| Crystal | Case | Functional | Remark | Result |
|---|---|---|---|---|
| bare cubic TaN(100), distorted | Cl atom (in Cl4MoO; bonded to Mo) of reacted MoOCl4 (split into Cl4Mo (on N and Ta) and O (on Ta)), coverage 0.65 per nm² | RPBE ΔSCF on r2SCAN+rVV10 geometries | not checked against measurements; the thin slab distorts; the surface is metastable, as it has a lower form; the slab is probably too thin, so it may be 0.4 eV off; other products may be lower | Cl 2p3/2 binding energy shift relative to Cl bonded to Mo in gas-phase MoOCl$_{4}$ (work function of the adsorbate-free surface added) -5.13 eV |
| TMS-functionalized α-cristobalite SiO$_{2}$(101) with 2.4 O-TMS and 2.4 OH per nm² | Cl atom (in Cl2OS; bonded to S; Cl-S 2.06 Å) of reacted SOCl2 (turned into CH3Cl2OS (with CH3 from the slab, on Si)), adsorbed at a surface density of 0.61 × 10¹⁴ per cm² | r2SCAN ΔSCF on r2SCAN+rVV10 geometries | not checked against measurements; one of several forms of this termination; other products may be lower; less sure, as electrons probably drifted into a level that the hole pulls down | Cl 2p3/2 XPS chemical shift referenced to the Cl atom bonded to S in the free SOCl$_{2}$ molecule -1.51 eV; final-state effect on the Cl 2p3/2 core-electron binding energy shift from Cl bonded to S in gaseous SOCl$_{2}$ -1.04 eV |
| hydroxylated h-La$_{2}$O$_{3}$(0001) with 10.0 OH nm⁻² | Cl atom (in Cl4Ta; bonded to Ta; one of 4 alike) of the adsorbed product of the step O-H* + TaCl5 → O-TaCl4* + HCl, adsorbed at a surface density of 0.83 × 10¹⁴ per cm² | PBEsol ΔSCF on r2SCAN+rVV10 geometries | not checked against measurements; one of several forms of this termination; the surface is metastable, as it has a lower form; the product may have lower forms; a little less sure, as it converged slowly | core-level Cl 2p3/2 binding-energy shift relative to Cl bonded to Ta in gaseous TaCl$_{5}$, a mean over 5 such atoms -2.29 eV |
| hydroxylated ($\bar{1}$11) face of monoclinic-phase HfO$_{2}$ bearing 2.3 terminal and 2.3 bridging OH groups per square nanometer | Cl atom (bonded to Nb; Cl-Nb 2.32 Å; one of 2 alike) of intact adsorbed NbCl5, adsorbed at a surface density of 0.76 × 10¹⁴ per cm² | HSE06 ΔSCF on r2SCAN+rVV10 geometries | not checked against measurements; a bond of the surface opens | core-level Cl 2p3/2 binding-energy shift relative to Cl bonded to Nb in gaseous NbCl$_{5}$, a mean over 5 such atoms -1.81 eV |
| bare (111) surface of cubic bixbyite In$_{2}$O$_{3}$ | Cl atom (bonded to 2 In of the surface) of reacted TaCl5 (split into Cl4Ta (on In and O) and Cl (on In)), adsorbed at a surface density of 0.56 × 10¹⁴ per cm² | PBEsol ΔSCF on r2SCAN+rVV10 geometries | not checked against measurements; other products may be lower | core-level Cl 2p3/2 binding-energy shift relative to Cl bonded to Ta in gaseous TaCl$_{5}$, a mean over 5 such atoms -2.53 eV |
| bare β-Ga2O3(010) | Cl atom (in Cl3Hf; bonded to Hf, and to Ga of the surface; one of 2 alike) of reacted HfCl4 (split into Cl3Hf (on Ga and O) and Cl (on Ga)), coverage 0.73 per nm² | r2SCAN ΔSCF on r2SCAN+rVV10 geometries | not checked against measurements; the surface is metastable, as it has a lower form; other products may be lower | Cl 2p3/2 XPS chemical shift referenced to the Cl atom bonded to Hf in the free HfCl$_{4}$ molecule -1.42 eV; ΔBE_initial(Cl 2p3/2) vs. Cl bonded to Hf in HfCl$_{4}$(g) -0.21 eV; final-state effect on the Cl 2p3/2 core-electron binding energy shift from Cl bonded to Hf in gaseous HfCl$_{4}$ -1.21 eV |
| hydroxylated anatase TiO2(001), with 4.7 terminal OH per nm² | Cl atom (in ClH2Si; bonded to Si) of the adsorbed product of the step O-H* + SiH2Cl2 → O-SiH2Cl* + HCl, coverage 0.78 per nm² | r2SCAN ΔSCF on r2SCAN+rVV10 geometries | not checked against measurements; the real surface's full reconstruction is left out; the product may have lower forms | Cl 2p3/2 XPS chemical shift referenced to the Cl atom bonded to Si in the free SiH$_{2}$Cl$_{2}$ molecule -1.35 eV; ΔBE_initial(Cl 2p3/2) vs. Cl bonded to Si in SiH$_{2}$Cl$_{2}$(g) -0.26 eV; final-state effect on the Cl 2p3/2 core-electron binding energy shift from Cl bonded to Si in gaseous SiH$_{2}$Cl$_{2}$ -1.09 eV |
| Ru(0001), with a quarter layer of O in hcp hollows (2×2) | Cl atom (in CH3ClSi; bonded to Si, and to Ru of the surface) of reacted SiMeCl3 (split into CH3ClSi (on O and Ru) and 2 × Cl (on Ru)), coverage 0.99 per nm² | PBEsol ΔSCF on r2SCAN+rVV10 geometries | not checked against measurements; other products may be lower | core-level Cl 2p3/2 binding-energy shift (relative to Cl bonded to Si in gaseous SiMeCl3, after adding the adsorbate-free surface's work function) -2.16 eV |
| Si0.5Ge0.5(100), with OH on each dimer's Si and H on its Ge, on alternate sides of the row | Cl atom (bonded to Ge of the surface) of reacted Cl2 (split into Cl (on Ge) and Cl (on Si)), coverage 0.82 per nm² | PBEsol ΔSCF on r2SCAN+rVV10 geometries | not checked against measurements; one random arrangement of the alloy; other products may be lower | Cl 2p3/2 core-level shift (CLS) from Cl bonded to Cl in the free Cl$_{2}$ molecule -4.69 eV |
| pristine ($\bar{1}$11) facet of m-ZrO$_{2}$ | Cl atom (in Cl5W; bonded to W, and to Zr of the surface; one of 2 alike) of reacted WCl6 (split into Cl5W (on O and Zr) and Cl (on Zr)), adsorbed at a surface density of 0.75 × 10¹⁴ per cm² | PBEsol ΔSCF on r2SCAN+rVV10 geometries | not checked against measurements; other products may be lower; less sure, as electrons probably drifted into a level that the hole pulls down | Cl 2p3/2 XPS chemical shift referenced to the Cl atom bonded to W in the free WCl$_{6}$ molecule -1.28 eV |
| adsorbate-free Cu (100) facet | Cl atom (in ClH2Si; bonded to Si, and to Cu of the surface) of reacted SiH2Cl2 (split into ClH2Si (on Cu) and Cl (on Cu)), adsorbed at a surface density of 0.99 × 10¹⁴ per cm² | r2SCAN ΔSCF on r2SCAN+rVV10 geometries | not checked against measurements; other products may be lower | Cl 2p3/2 binding energy shift relative to Cl bonded to Si in gas-phase SiH$_{2}$Cl$_{2}$ (work function of the adsorbate-free surface added) -2.63 eV; Cl 2p3/2 BE shift, initial-state part (adsorbate-free surface WF added, reference: Cl bonded to Si in gas-phase SiH$_{2}$Cl$_{2}$) 0.41 eV; electronic relaxation part of the work-function-corrected chlorine 2p3/2 XPS shift vs. Cl attached to Si in SiH$_{2}$Cl$_{2}$ vapour (Φ of the adsorbate-free surface added) -3.04 eV |
| (NH$_{2}$ + H)/GaN(10$\bar{1}$0) (one Ga-NH$_{2}$ bond per top Ga, one N-H bond per top N) | Cl atom (bonded to Hf; accepting an H bond from N; one of 2 alike) of intact adsorbed HfCl4, adsorbed at a surface density of 1.01 × 10¹⁴ per cm² | r2SCAN ΔSCF on r2SCAN+rVV10 geometries | not checked against measurements | Cl 2p3/2 XPS chemical shift referenced to the Cl atom bonded to Hf in the free HfCl$_{4}$ molecule -3.40 eV; ΔBE_initial(Cl 2p3/2) vs. Cl bonded to Hf in HfCl$_{4}$(g) -2.15 eV; final-state effect on the Cl 2p3/2 core-electron binding energy shift from Cl bonded to Hf in gaseous HfCl$_{4}$ -1.25 eV |
| clean TiN(100) | Cl atom (in C2H6ClSi; bonded to Si, and to Ti of the surface) of reacted SiMe2Cl2 (split into C2H6ClSi (on Ti) and Cl (on Ti)), adsorbed at a surface density of 0.86 × 10¹⁴ per cm² | RPBE ΔSCF on r2SCAN+rVV10 geometries | not checked against measurements; other products may be lower | core-level Cl 2p3/2 binding-energy shift (relative to Cl bonded to Si in gaseous SiMe2Cl2, after adding the adsorbate-free surface's work function) -3.60 eV |